Simulation summary

| Formula | Space group | System | Theory | Result |
|---|---|---|---|---|
| TiGeO4 | C2/m | C2/m order with 25% unlike pairs | HSE06 | median photon energy of the optical transitions 8.954 eV |
| α-Li3N | - | - | WC | median photon energy of the optical transitions 3.396 eV; E − E(Pm-3m) -12.71 meV per atom |
| H4GeNBr3 | R3, no. 146 | - | HSE06+D3 | median photon energy of the optical transitions 7.533 eV |
| Zn2LuYP2O2 | P2/m, no. 10 | - | r²SCAN | median photon energy of the optical transitions 5.093 eV |